DFT results

CIN (R3m) (under 4 GPa) was studied in MN15-L, where its theoretical E_gap equals 4.46 eV.
Hf₅ZrMnMg₅ (Imm2) was studied in GGA-PBEsol, where its theoretical E_gap equals 0.00 eV.
TaCu₈ (I4/mmm) was studied in TM, where its theoretical E_gap equals 0.00 eV.
Within MACE-MPA-0 (machine-learned potential), RhNiP (P4/nmm) is found to have an elastic constant C44 of 67.74 GPa, an isotropic Poisson ratio (VRH) of 0.360, a longitudinal wave velocity of the polycrystalline aggregate of 6.144 km s⁻¹, a polycrystalline transverse sound velocity of 2.876 km s⁻¹ and an elastic-constant Debye temperature TD of 420.0 K.
Al₇P₂As₃Sb₂ (R3m) was studied in GGA-PBEsol, where its average volume per atom equals 23.9 Å3/atom.
Sc₃RuCoGa₄ (P-6) was studied in GGA-PBEsol, where its average volume per atom equals 16.0 Å3/atom.
W₂N₃I₃ (Pm) (using the U₂N₃I₃ cell parameters) was studied in HSE, where its theoretical minimum direct energy gap equals 0.984 eV.
Within PET-OMat-S (machine-learned potential), Pt₂CoAl₂ (I4/mmm) is found to have an average volume per atom of 14.5 Å3/atom.
Within DFT-LDA, C₇H₅Br₂NO₂ (P-1) (under 4.5 GPa) is found to have a theoretical E_gap of 2.48 eV.
Within GGA-PBEsol, Na₂Nb₂Se₃O (P3m1) is found to have a compression modulus of 79 GPa.
C5H3I2N (Fmm2) (+1.5% uniaxial strain along [100], other dimensions held) was studied in HSE06+D3, where its theoretical minimum direct energy gap equals 4.551 eV, its ΔE vs. the undeformed cell equals -0.001 meV/atom and its axial stress under uniaxial loading (tensile positive) equals 0.163 GPa.
LuFeNSe (P4/mmm) was studied in GGA-PBEsol (remark: not the ground state; without LO-TO splitting), where its top zone-centre optical mode equals 270 cm-1.